| compound | space group | case | functional | remark | result |
|---|---|---|---|---|---|
| TiNbN2 | P4/mmm, tetragonal | (001) biaxial strain, ε_∥ = +1.6%, ε_⊥ = 0 | LDA | doubtful | E(ε) − E(0) 12.44 meV atom⁻¹ |
| La3NiGa5 | P-62m, hexagonal | - | PET-OMat-S (machine-learned potential) | - | frequency of the lowest Γ-point optical mode (negative values denote imaginary frequencies) 71.87 1/cm |
| SrAg2GeSi | I4mm, tetragonal | - | MS-PBEl | - | ΔE_f -0.32 eV/atom |
| TiWCSi | R3m | +2.4% biaxial strain in the (0001) plane, other dimensions held | MGGAC | - | DOS within ~0.2 eV of E_F 0.625 states/eV per atom; mean Fermi speed 3.677 10⁵ m/s |
| Bi3SbO2S4 | Cm, monoclinic | external pressure of 6 GPa | r²SCAN | doubtful | hole eff. mass (directional harmonic avg.) 0.927 m0 |
| ScCuHf2N4 | Cmcm | - | PBEsol | - | ΔE_f -1.37 eV/atom |
| WMoAuAl5 | Pmm2, orthorhombic | - | WC | - | ΔE_f -0.27 eV/atom |
| Mn2Au4Cu3 | C2/m, monoclinic | - | LDA | doubtful: it includes the strain energy of another functional's geometry | ΔE_f 0.11 eV/atom |
| Hf3NbN4 | C2/c, monoclinic | - | PET-OMat-S (machine-learned potential) | - | compression modulus 258 GPa |
| Co6NiTa2V2 | P3m1, trigonal | (0001)-plane biaxial strain: -4.5% | r²SCAN | - | a-axis lattice constant 3.798 Å; c-axis lattice parameter 10.24 Å; volumetric mass density 11.38 g/cm^3; avg. NN distance r_NN 2.333 Å; minimum distance from Co to its nearest neighbors 2.193 Å; longest Co bond length in the first coordination shell 2.990 Å |
| SrCaPd2O6 | Amm2 | -0.8% uniaxial strain along [010] | r²SCAN | - | longest Pd bond length in the first coordination shell 2.048 Å; mean strain normal to the load axis 0.190 % |
| Ta2Pt | I4/mcm, tetragonal | - | PET-OMat-S (machine-learned potential) | - | frequency of the lowest Γ-point optical mode (negative values denote imaginary frequencies) 73.00 1/cm |
| PdZnO2 | R-3m, rhombohedral | - | PBEsol | - | calculated bandgap 0.00 eV |
| MnRu5Co6 | Cmmm | - | PET-OMat-S (machine-learned potential) | - | G_H 124.5 GPa; polycrystalline Young's modulus (Hill) 300.2 GPa; Poisson's ratio from the Hill-averaged bulk and shear moduli 0.206; v_L (polycrystal) 5.655 km s⁻¹; polycrystalline shear wave velocity 3.442 km s⁻¹; Debye temperature derived from elastic moduli 494.0 K |
| BaCoSn3 | I4mm | +1.2% shear strain between [110] and [001] | OFR2 | - | DOS within ~0.2 eV of E_F 0.533 states/eV per atom |
| Cs2NaVClF5 | I4mm, tetragonal | collinear AFM, moments changing sign from one (101) plane to the next | PBEsol | - | volumetric mass density 4.160 g/cm^3; avg. NN distance r_NN 2.264 Å |